compound, case, functional, remark, largest O–Zr–O bond angle [deg]
gaseous ZrCl(OMe)3⁺, "doublet, cation of: chlorotrimethoxozirconium", ωB97X-D3(BJ), -, 115
gaseous ZrCl(OH)3⁻, "doublet, anion of: chlorotrihydroxozirconium", ωB97X-D3(BJ), the ion is at best metastable, 140